Simulation summary

Q: What does harmonic transition-state theory on r2SCAN+rVV10//rev-vdW-DF2 give for the reaction Ru(CH2CHCHCH2)(PhEt)* → Ru(CH2CHCHCH)(PhEt)* + H* on Ru(10-15) precovered with 11.8 H per nm² (1.69 nm² cell, PhEt: ethylbenzene) (remark: the same calculation in rev-vdW-DF2 missed its lab check on clean surfaces' barriers; an adsorbate's ring lies on the surface, and has nearly left its metal; the barrier may be too low, as DFT didn't follow the whole path; may be too fast, as any rise to the separated fragments isn't counted)?
A: The 200 °C forward rate constant, log10(k/s⁻¹) is 6.8, the 300 °C forward rate constant, log10(k/s⁻¹) is 7.9 and the 400 °C forward rate constant, log10(k/s⁻¹) is 8.7.

Q: What does harmonic transition-state theory on r2SCAN+rVV10//rev-vdW-DF2 give for HCHO* → CH2* + O*, Rh(111), 2.5 Me-amd nm⁻² precoverage (1.57 nm² cell, Me-amd: N,N'-dimethylacetamidinate) (remark: the same calculation in rev-vdW-DF2 missed its lab check on clean surfaces' barriers; the slab's lower magnetic state isn't used)?
A: The 200 °C forward rate constant, log10(k/s⁻¹) is 0.9, the 300 °C forward rate constant, log10(k/s⁻¹) is 3.1, the 400 °C forward rate constant, log10(k/s⁻¹) is 4.6 and the log10 of the backward rate constant in site⁻¹ s⁻¹ at 300 °C and unit coverages is -0.5.

Q: What does harmonic transition-state theory on optB88-vdW//rev-vdW-DF2 give for the reaction H2O* → OH* + H* on Mo(110) precovered with 2.3 acac per nm² (1.75 nm² cell, acac: acetylacetonate) (remark: the same calculation in rev-vdW-DF2 missed its lab check on clean surfaces' barriers; the layer has a lower arrangement that the search missed; the barrier may be too high, as the path starts above the reactants' lowest state)?
A: The 200 °C forward rate constant, log10(k/s⁻¹) is 5.9, the 300 °C forward rate constant, log10(k/s⁻¹) is 7.2 and the 400 °C forward rate constant, log10(k/s⁻¹) is 8.1.

Task: estimate the harmonic transition-state theory on optB88-vdW//rev-vdW-DF2 result for the surface reaction IrO(chd)(ads) → IrO(ads) + chd(ads) on Ir(111) (chd: 1,3-cyclohexadiene) (remark: the same calculation in rev-vdW-DF2 missed its lab check on barriers; an adsorbate's ring lies on the surface, and has nearly left its metal).
Answer: 200 °C forward rate constant, log10(k/s⁻¹) -2.4, 300 °C forward rate constant, log10(k/s⁻¹) 0.2 and 400 °C forward rate constant, log10(k/s⁻¹) 2.0